Calculated properties

* 1L PtSe2 on 1L HfS2 with parallel alignment and AbC-AbC stacking order, registry given bottom first, anions in caps, strained to a shared lattice constant a: rev-vdW-DF2 (remark: not checked against measurements; sensitive to the choice of valence shells) perpendicular distance between facing atomic planes of neighbouring layers 2.945 Å
* single Pt atom adsorbed on a two-monolayer pseudomorphic Pt film on Ir(111): r2SCAN+rVV10 (remark: this method missed its lab check on metal adatoms; the added element's arrangement is assumed) energy change on adsorbing an isolated atom on the surface (negative if bound) -4.478 eV
* reaction SiCH3* → CH3* + Si* on Si-terminated MnP-type RhSi(011) (axes b < a < c): r2SCAN+rVV10//rev-vdW-DF2 (remark: not checked against measurements) reaction energy E_rxn, non-interacting separate adsorbates -0.19 eV
* gas-phase ligand exchange Ir(C2H4)2Cp + AlCl3 → Ir(C2H4)2Cl + AlCpCl2: transition-state theory with Eckart tunneling on ωB97M-V//ωB97X-D3(BJ) (remark: not checked against measurements; in ωB97M-V at 300 °C it's limited by the products' separation, so only an upper bound; a lower saddle may exist; the pair may be trapped as a complex) log₁₀ reaction probability per collision (100 °C, high-pressure limit) -22.7, log₁₀ reaction probability per collision (200 °C, high-pressure limit) -17.6, log₁₀ reaction probability per collision (300 °C, high-pressure limit) -14.2, log₁₀ reaction probability per collision (400 °C, high-pressure limit) -11.9
* bare amorphous InGaZnO4, O atom (bonded to C and Si, and to Ga of the surface) of intact adsorbed Si(OEt)4, coverage 0.86 per nm²: PBEsol ΔSCF on r2SCAN+rVV10 geometries (remark: its lab check passed, but had no case like this; one small patch, and a learned potential made the glass; at best metastable, as a reacted form is lower) O 1s binding energy (referenced to the vacuum level of the adsorbate-free surface, calibrated to one measured line) 537.63 eV, O 1s CLS relative to the substrate component 1.54 eV
* amorphous Si2N2O substrate exposing 1.7 NH2, 3.4 OH and 3.4 NH sites per square nanometer, reaction O-H* + HfCl4 → O-HfCl3* + HCl at a full inhibitor layer of (dimethylamino)trimethylsilane (bound by SiMe3(NMe2) + H* → SiC3H9* + C2H7N; 2.5 per nm²), surface cell area 1.18 nm²: optB88-vdW//r2SCAN+rVV10 (remark: not checked against measurements; from a constrained structure, not a true saddle; its edge-sharing tetrahedra may be unusually reactive; one patch of a glass that a learned potential made; the slab has a lower form) apparent barrier (transition state vs. separated reactants) 1.65 eV, surface reaction barrier starting from the adsorbed state 2.21 eV, shift of the transition-state energy by the inhibitor, inhibited less uninhibited surface, each at its best site 2.62 eV
* As2 Ba1 Cu4 in R-3m, no. 166, r2SCAN lattice parameters and atomic positions: HSE06 + Boltzmann transport with a constant mean free path (remark: the same calculation in r2SCAN missed its lab check) weak-field ordinary Hall coefficient at 295 K with the magnetic field along the a axis -19.8 ×10⁻¹⁰ m³/C, RH (ordinary, B → 0, B ∥ c, T = 295 K, negative if electron-like) 10.7 ×10⁻¹⁰ m³/C, orientationally averaged weak-field ordinary Hall coefficient at 295 K -9.64 ×10⁻¹⁰ m³/C
* polar orthorhombic HfO2 (space group 29) with a cation-site Si fraction of 6.25%, (001) film, εxx = εyy = -2%, single SQS cell (Hf30Si2O64): DFT-LDA (remark: not checked against measurements) εr^S (static, mean) 21.5, ε⊥ (static, normal to the film plane, fixed strain) 23.9, mean high-frequency relative permittivity 5.10, εa at fixed strain (static, long axis) 18.1, static dielectric tensor component ε22 at constant strain 22.4, low-frequency dielectric constant along [001], the polar axis, at constant strain 23.9
* first-formed intermediate in the aqueous reaction of HF with the SnO2 model cluster Sn(OH)3-OSn(OH)3 that cleaves the tin–oxygen bond, no further explicit waters, etchant at 1 mol/L, a path on which the metal first binds the new group; at this point: with the bond whole and a new group other than water on the metal: B3LYP-D4/C-PCM Sn–O(leaving group) distance 1.983 Å, new Sn–F bond length 2.010 Å, angle subtended at the central atom by the added group and the leaving group 92 °
* α-cristobalite SiO2(101) with 4.9 single silanols per nm², C atom (in C10H12HfLaO3; bonded to H, 2 C and La; one of 10 alike) of the adsorbed product of the step Hf-O-H* + LaCp3 → Hf-O-La(C5H5)2* + CpH (earlier: HfCl4 binds at O-H and loses Cl as HCl, then H2O replaces the grafted group's Cl with OH, releasing HCl (three times)), coverage 0.61 per nm²: PBEsol ΔSCF on r2SCAN+rVV10 geometries (remark: its lab check passed, but had no case like this; the product may have lower forms; less sure, as electrons probably drifted into a level that the hole pulls down) C 1s binding energy (referenced to the vacuum level of the adsorbate-free surface, calibrated to one measured line) 289.78 eV
* monoclinic HfO2 in P21/c, interstitial Fe, charge +3, spin 3/2, about Ci symmetry, nucleus: Fe with 4 O at 1.81 to 1.85 Å and 2 Hf at 2.58 to 2.59 Å, part of the defect and with the most spin: PBEsol on HSE06 geometries (remark: transition-metal guests' couplings missed their lab check; the orbital term is left out, and may be large) isotropic hyperfine constant a of iron-57 4.05 MHz, anisotropic ⁵⁷Fe hyperfine coupling constant b (A∥ = a + 2b) -4.86 MHz
* atomic chlorine adsorbed as a layer on Pt(111), supercell area of 1.29 nm²: RPBE//rev-vdW-DF2 average formation energy per adsorbate with respect to Cl2 gas, 10.1 adsorbates/nm² -0.47 eV, average formation energy per adsorbate with respect to Cl2 gas, 10.9 adsorbates/nm² -0.37 eV, average formation energy per adsorbate with respect to Cl2 gas, 14.8 adsorbates/nm² 0.20 eV
* gas-phase reaction SiCl3(O2CH) → SiCl3 + O2CH: r2SCAN-D4//PBE0-D3(BJ) (remark: not checked against measurements) bond dissociation enthalpy (BDE) at 298 K 431.7 kJ mol⁻¹
* a free-standing (-101) film of 3 cation layers cut from monoclinic (P21/c) ZrO2, bare: r2SCAN+rVV10 (remark: not checked against measurements; the film left that phase as it relaxed, and what it became depends on the search) half the slab's total excess 2D stress along the 5.23 Å lattice vector (tensile positive) -2.45 N/m, half the slab's total excess 2D stress perpendicular to the 5.23 Å lattice vector (tensile positive) 2.67 N/m, abs. excess shear stress (per face, along the 5.23 Å cell axis) 0.11 N/m
* In-Ga-Zn oxide (amorphous, 1:3:2 metal atomic ratio), O atom (bonded to 1 Ga and 2 Zn; 3.15 Å from the defect) at interstitial H (charge -1; as a hydroxyl; nearest metals Zn at 2.5 Å, In at 2.7 Å, Ga at 2.8 Å, In at 2.8 Å and In at 3.0 Å): r2SCAN meta-GGA (remark: such values missed their lab check; a learned potential made the glass; metals trap two of the electrons, and in HSE06 such forms are almost never as stable as charge +1; includes a lasting rearrangement of the glass; the sign means little, as η is near 1) ¹⁷O quadrupole coupling constant (C_Q) 5.18 MHz, asymmetry parameter of the nuclear quadrupole interaction 0.96
* amorphous In-Zn oxide (In:Zn = 1:3), O atom (bonded to 2 In and 2 Zn at 2.01 to 2.32 Å), defect-free, quenched sample 1: HSE06 on r2SCAN geometries (remark: such values missed their lab check; a learned potential made the glass) ¹⁷O quadrupole coupling constant (C_Q) 3.43 MHz
* H3PO4-mediated Si–N bond cleavage in the Si(OH)2F-NHSiH3 cluster model of SiN_x in water, associative attack at 1 molar etchant, with 3 more water molecules included explicitly: r2SCAN-D4/SMD//B3LYP-D4 (remark: this method missed its lab check; the change with temperature is unreliable; ωB97M-V's Si-N barriers are far below those from measured etch rates) log10 of the Eyring rate constant per bond (s⁻¹) at 80 °C and 1 M etchant 7.2, log10 of the Eyring rate constant per bond (s⁻¹) at 160 °C and 1 M etchant 6.3
* SiH2Cl2 adsorbed on Si-terminated ZrSi2(021) (axes c < a < b): optB88-vdW//rev-vdW-DF2 (remark: the same calculation in rev-vdW-DF2 missed its lab check) binding energy to the surface (negative if bound) -0.50 eV, formation energy referenced to gas-phase HCl, SiH4 and H2 -2.15 eV
* wurtzite GaN, F_i–Al_Ga, charge +1, Cs symmetry, local vibrational mode: the 7th highest of 7, in a phonon gap: r2SCAN meta-GGA (remark: its lab check passed, but had no case like this) ω_harm 398 cm⁻¹
* InGaZnO4 (R3m) with Sn on 4% of the Ga sites (4.9×10²⁰ cm⁻³), crystal with Ga and Zn in separate layers, periodic array of neutral dopants, at the undoped r2SCAN lattice, no spin-orbit coupling: r2SCAN meta-GGA (remark: not checked against measurements) electron Fermi energy referenced to the conduction band edge 0.776 eV
* cubic InP in F-43m, no. 216, H_i, charge +1, C3v symmetry, local vibrational mode: the highest of 4 found about its light atoms, mainly a stretch of P-H: RPBE at r2SCAN's lattice (remark: further local modes may be missing) harmonic mode frequency ω (64-site supercell, Brillouin zone sampled at one point) 2338 cm⁻¹
* reaction HfI* → Hf* + I* on Si-terminated HfSi(210) (axes b < c < a): r2SCAN+rVV10//rev-vdW-DF2 (remark: the same calculation in rev-vdW-DF2 missed its lab check; the top lies below the separated reactants or products) Ea from the adsorbed reactant 1.00 eV
* gas-phase dissociative electron attachment e⁻ + HCOOMe → CH2OCHO + H⁻, parent molecule: methyl formate: ωB97M-V//ωB97X-D3(BJ) (remark: not checked against measurements) thermochemical threshold Eth(0 K) 3.43 eV
* Co substituting for Si at the Σ9 (221)[1-10] symmetric tilt grain boundary in fluorite CoSi2, one antisite atom per 1.27 nm²: r2SCAN meta-GGA (remark: not checked against measurements; a lower, rearranged form isn't counted; the antisite atom relaxes over 1 Å off that site) min E_seg vs. substitutional solute in bulk CoSi2 (E_seg < 0: segregation favored) -0.65 eV